{"formula": "a free-standing (001) film of 4 cation layers cut from monoclinic (P21/c) Hf0.5Zr0.5O2", "case": "Hf and Zr in alternate planes, in-plane lattice relaxed, with areas as cut, bare", "xc": "r2SCAN+rVV10", "remark": "this method missed its lab check; the film left that phase as it relaxed, and what it became depends on the search", "surface relaxation of the metal-layer spacing d_1,2 compared with the bulk crystal (first layer outermost, mean of both surfaces) [%]": -6.7, "surface relaxation of the metal-layer spacing d_2,3 compared with the bulk crystal (first layer outermost, mean of both surfaces) [%]": 10.6}
{"formula": "free-standing (011) slab of monoclinic (P21/c) ZrO2 with 8 cation layers", "case": "surface loading of 2 H2O for every 38 Å² of each face", "xc": "r2SCAN+rVV10", "remark": "not checked against measurements", "surface relaxation of the metal-layer spacing d_1,2 compared with the bulk crystal (first layer outermost, mean of both surfaces) [%]": 0.9, "surface relaxation of the metal-layer spacing d_2,3 compared with the bulk crystal (first layer outermost, mean of both surfaces) [%]": -0.9, "surface relaxation of the metal-layer spacing d_3,4 compared with the bulk crystal (first layer outermost, mean of both surfaces) [%]": 1.6, "surface relaxation of the metal-layer spacing d_4,5 compared with the bulk crystal (first layer outermost, mean of both surfaces) [%]": -0.2}
{"formula": "a free-standing (100) film of 6 cation layers cut from antipolar orthorhombic (Pbca) HfO2", "case": "indexed on a 10.0 × 5.2 × 5.0 Å cell, with 2 × (O added as a peroxide) on each face per 26 Å² cell", "xc": "r2SCAN+rVV10", "remark": "not checked against measurements", "bulk-referenced out-of-plane strain between cation planes 1 and 2 (labeled from the higher-vacuum-level side) [%]": 1.8, "bulk-referenced out-of-plane strain between cation planes 2 and 3 (labeled from the higher-vacuum-level side) [%]": 0.0, "bulk-referenced out-of-plane strain between cation planes 3 and 4 (labeled from the higher-vacuum-level side) [%]": 0.4, "bulk-referenced out-of-plane strain between cation planes 4 and 5 (labeled from the higher-vacuum-level side) [%]": -0.3, "bulk-referenced out-of-plane strain between cation planes 5 and 6 (labeled from the higher-vacuum-level side) [%]": 5.2}